[r2SCANh] K12PdTi11S30 [P1]: formation enthalpy = -1.49 eV atom⁻¹
[r2SCAN] RbCa23Zr3TaO32 [Amm2]: formation enthalpy = -3.25 eV atom⁻¹